DFT results

crystal & symmetry & system & functional & net moment change per monovacancy (ΔM_vac) [μB] \\
\hline
NaY2NS2 & P-3m1 & neutral N vacancy & DFT (r2SCAN) & 0.00 \\